Computed values

## SrLa2Ta2O3N4 in Cmc21, orthorhombic
rev-vdW-DF2 results
ρ: 8.09 g/cm3
energy relative to competing phases: 35 meV/atom

## dreyerite (bismuth vanadium tetraoxide)
r²SCAN results
ρ: 6.26 g/cm3
energy relative to competing phases: -61 meV/atom
E_coh: 5.17 eV per atom
lab value: density 6.25 g/cm³ (dreyerite, X-ray)